Compound, Symmetry, Theory, Remark, Energy of mixing from SrSiO3 and SrSiS3 in the Pm-3m structure [meV/atom]
Sr2Si2S5O, I4/mmm, PBEsol, doubtful: the cell and its end members may not have kept one structure, 42.44
Sr2Si2S3O3, Fmmm, SevenNet-l3i5 (machine-learned potential), doubtful: the cell and its end members may not have kept one structure, 257.4